Calculated properties

At the rev-vdW-DF2 level, rock-salt tantalum monocarbide (-1.6% biaxial strain in the (110) plane) (remark: doubtful) shows an E(ε) − E(0) of 11.79 meV per atom.
At the MEAM (force field) level, Co3Fe2Mn [P4/mmm, No. 123] (+2.4% biaxial strain in the (110) plane) shows an E(ε) − E(0) of 14.56 meV per atom and a mean in-plane stress (negative in compression) of 7.983 GPa.
At the PBEsol level, niobium monoarsenide (NbAs) [I41md, No. 109] (-2% biaxial strain in the (110) plane) shows an E(ε) − E(0) of 19.03 meV per atom and a mean in-plane stress (negative in compression) of -9.098 GPa.
According to r²SCAN, BaIn2TeSe3 [C2] (-3% biaxial strain in the (100) plane, other dimensions held) has an E(ε) − E(0) of 11.69 meV per atom and a mean in-plane stress (negative in compression) of -2.016 GPa.